Calculated properties

r2SCAN+rVV10 gives α-Bi$_{2}$O$_{3}$ in #14 a magnetization M of 0.00 Bohr magnetons per atom.